Simulation summary

Calculations on monoclinic WLuCa₂O₆ [C2/m] with HSE06 yield a volume of 12.8 Å³/atom.